Calculations on single-layer α-In₂Se₃-structured Al₂SeTe₂ with atomic planes Se/Al/Te/Al/Te from the bottom up (polar phase with the 4-coordinated metal on the bottom, coherent switching at fixed cell from the state with the 4-fold metal below and 6-fold above, s: path length over all atoms) with r²SCAN+rVV10 (remark: not checked against measurements) yield an electrostatic potential difference at s = 2.9 Å (top vacuum minus bottom vacuum) of 0.73 V, an electrostatic potential difference at s = 3.31 Å (top vacuum minus bottom vacuum) of 1.13 V, an electrostatic potential difference at s = 3.61 Å (top vacuum minus bottom vacuum) of 1.36 V, an electrostatic potential difference at s = 3.9 Å (top vacuum minus bottom vacuum) of 1.53 V, an electrostatic potential difference at s = 4.24 Å (top vacuum minus bottom vacuum) of 1.66 V and an electrostatic potential difference at s = 4.54 Å (top vacuum minus bottom vacuum) of 1.73 V.